{"compound": "reconstructed amorphous HfO₂ with F", "system": "recoil ejection of HfF from the surface, 17.19 eV recoil of HfF as a whole along the outward surface normal, 2 Hf-O and 3 Hf-F bonds to the surface, Hf 1.90 Å below the highest atom, 1.19 nm² cell, 0 K, single trajectory, departing fragment = kicked atoms plus any ligands still attached, minus any atoms that broke away", "method": "r2SCAN molecular dynamics", "remark": "a learned potential made the glass", "kinetic energy of the departing fragment along the normal (at 168.64 fs) [eV]": 1.80, "kinetic energy of the departing fragment along the normal (at 215.41 fs) [eV]": 1.07}